According to DFT-PBEsol, Cd3 Hg1 Se4 (P-43m, cubic) (at the lattice parameters of HgZn3Se4) (remark: without LO-TO splitting) has a maximum zone-center phonon frequency (no LO-TO splitting) of 250 cm⁻¹.

According to DFT-r2SCAN, BaCu2Sn (R-3m) (on the lattice of BaAu2Sn) has a bulk resistivity × MFP, c direction of 68.91 10⁻¹⁶ Ω m².

At the M06-SX level, Cr1 In2 O8 Sb1 (Cmmm, orthorhombic) (at the lattice parameters of MoIn2SbO8) shows a net magnetic moment μ of 0.08 μB/atom.

At the DFT-r2SCAN level, Be1 Ge1 Li2 Se4 (I-4, tetragonal) (at the lattice parameters of Li2BeSiSe4) shows a total (electronic + ionic) dielectric constant of 7.8.

According to PET-MAD-S 1.6 (machine-learned potential), Be2 S1 Se2 Zn1 (Cmc21, orthorhombic) has a cell volume per atom of 17.9 A^3/atom.

According to EAM (force field), Au5Ag (P-62m) (+0.75% shear strain between [0001] and [11-20]) has a lowest optical phonon frequency at Γ (imaginary shown as negative) of 51.03 cm⁻¹.

According to PBEsol+DMFT, Ca1 Cr1 F6 In1 (P312, trigonal) has a largest persistent d-electron local moment in the paramagnet of 2.937 μB and a largest instantaneous d-electron local moment of 3.019 μB.

At the DFT-PBEsol level, Ga5 In1 Sb6 (R3, rhombohedral) ((0001) in-plane biaxial strain of -1%) shows a cell volume per atom of 29.0 A^3/atom.

According to PET-OMat-S (machine-learned potential), Hf2Nb2Ga (I4/mmm) has a heat of formation of -0.22 eV/atom.

At the r²SCAN+D3(BJ) level, Cd1 N1 S1 Y1 (R-3m, rhombohedral) shows an effective mass of electrons of 0.24 m_e.

According to MGGAC, zinc-blende InP (F-43m) (+1% biaxial strain in the (110) plane) has a calculated band gap of 1.63 eV. Experimentally, unstrained InP (zincblende, F-43m) has a band gap of 1.41 eV (0 K).

At the DFT-r2SCAN level, Sr3Ca3Pt3Ag2Au (C2) (-1.2% biaxial strain in the (100) plane) shows a longest Ag bond length in the first coordination shell of 3.266 Å and an εzz (z normal to the (100) plane) of 0.890 %.

At the HSE03 level, Mg1 Ti5 (P-6m2, hexagonal) (pressurized to 10 GPa) shows a density of states within about 0.2 eV of the Fermi energy of 0.580 states/eV per atom.

At the EV93 level, Br1 Cl1 F4 Hf1 K2 (Cm, monoclinic) (pressurized to 3 GPa) shows a calculated minimum direct band gap of 5.538 eV.

At the MACE-MPA-0 (machine-learned potential) level, As1 Ga1 In2 Sb2 (P3m1, trigonal) shows a cell volume per atom of 31.9 A^3/atom.

According to DFT-r2SCAN, Br1 Cl1 Pb3 S2 (Cm, monoclinic) has a cell volume per atom of 32.8 A^3/atom.

According to vdW-DF-cx, NbS (niobium monosulfide) (P-6m2, hexagonal) has a calculated band gap of 0.00 eV.

At the DFT-r2SCAN level, Ga1 I4 In2 Na1 (P2/m, monoclinic) shows a cell volume per atom of 38.6 A^3/atom.

At the DFT-r2SCAN level, Pb2 Zn1 Zr1 (P4/mmm, tetragonal) (pressurized to 1.5 GPa) shows an a-axis length of 4.666 Å, a lattice parameter c of 4.147 Å, a ρ_calc of 10.50 g cm⁻³, a mean NN distance of 3.121 Å and an average of the 12 shortest interatomic distances from the Pb site of 3.181 Å.

At the PET-MAD-S 1.6 (machine-learned potential) level, Cu1 In1 (P63/mmc, hexagonal) (pressurized to 5 GPa) shows a cell volume per atom of 17.6 A^3/atom.

According to vdW-DF2, In2 Si2 Y1 (I4/mmm, tetragonal) (at the lattice parameters of Mg2YSi2) has a density of states within about 0.2 eV of the Fermi energy of 0.520 states/eV per atom.

At the CHGNet 0.3.0 (machine-learned potential) level, CrTiSi3C5 (P3m1) shows a lowest optical phonon frequency at Γ (imaginary shown as negative) of -26.99 cm⁻¹.

According to PET-OMAD-S (machine-learned potential), C1 Hf1 N3 Zr3 (Pm-3m, cubic) has a bulk modulus of 236 GPa.

At the DFT-PBEsol level, Cu3 Ta1 (P-6m2, hexagonal) shows a C13 of 111.0 GPa, a C33 of 271.3 GPa, a C44 of 55.42 GPa, an isotropically averaged Drude plasma energy of 6.245 eV, a basal-plane Drude plasma energy ħω_p of 6.699 eV and a Drude plasma energy ħω_p along the c axis of 5.221 eV.

According to DFT-HSE06, Cd2 In1 O8 Sc3 (R-3m, rhombohedral) (under biaxial strain of -3.6% in the (0001) plane, other dimensions fixed) has a calculated band gap of 4.31 eV.

At the DFT-r2SCAN level, TaIrGe (P-6m2) shows a bulk resistivity × MFP, c direction of 26.19 10⁻¹⁶ Ω m².

At the SevenNet-l3i5+D3(BJ) (machine-learned potential) level, Ba2 Lu1 O6 Sb1 (Fm-3m, cubic) shows a heat of formation of -2.84 eV/atom.

According to MACE-MPA-0 (machine-learned potential), Mn1 Pb1 Pd2 (Fm-3m, cubic) has a lowest optical phonon frequency at Γ (imaginary shown as negative) of 99.13 cm⁻¹.

At the DFT-r2SCAN level, Cd3 Ga1 Pt4 (I4/mmm, tetragonal) shows a heat of formation of -0.44 eV/atom.

According to DFT-r2SCAN, B2 Cr1 V1 (Amm2, orthorhombic) (pressurized to 2.5 GPa) has a lowest optical phonon frequency at Γ (imaginary shown as negative) of 273.2 cm⁻¹.

At the r²SCAN+SOC level, Al2 N4 Sn1 Zn1 (I-42m, tetragonal) shows a cell volume per atom of 11.8 A^3/atom.

At the DFT (LDA) level, S (sulfur) (Cmme, orthorhombic) (remark: doubtful: it relaxed to a cell whose proportions differ from the given one's by over 8%; without LO-TO splitting) shows a maximum zone-center phonon frequency (no LO-TO splitting) of 726 cm⁻¹. Measurements on S (orthorhombic (rhombic), Fddd) find a highest zone-centre phonon of 473 cm⁻¹ (polycrystal, 300 K, Raman-active Ag internal mode, Raman scattering).